crystal  system  functional  remark  ETS relative to the separated reactants [eV]  reaction barrier from the adsorbed state [eV]
amorphous SiO2 with 4.1 OH per nm²  reaction [C6H4N3]* + HfCl4 → Cl* + [C6H4N3]HfCl3 at a full inhibitor layer of benzotriazole (bound by benzotriazole + OH* → C6H4N3* + H2O; 2.1 per nm²), less one molecule per cell,, 1.45 nm² cell  r2SCAN+rVV10  not checked against measurements; an unconfirmed saddle; one patch of a glass that a learned potential made; the reference layer relaxed to a lower form; the slab has a lower form  0.24  1.69